DFT results

| Crystal | Space group | Case | Functional | Remark | Highest zone-center phonon [cm⁻¹] |
|---|---|---|---|---|---|
| tetragonal Hf-Zn compound Hf3Zn | P4/mmm | - | optPBE-vdW | without LO-TO splitting | 163 |
| trigonal SrSnSeO6 | P312 | using the SrSnTeO6 cell parameters | PBE0-1/3 | without LO-TO splitting | 698 |
| rhombohedral molybdenum niobium sulfide MoNb2S6 | R-3 | - | rVV10 | without LO-TO splitting | 385 |
| HfZrSe2Te2 | P-6m2 | - | rVV10 | without LO-TO splitting | 223 |